Within HISS, Pt2S3 (R-3m, No. 166) is found to have a mean density of states in a window of roughly ±0.4 eV centred on E_F of 0.172 states/eV per atom.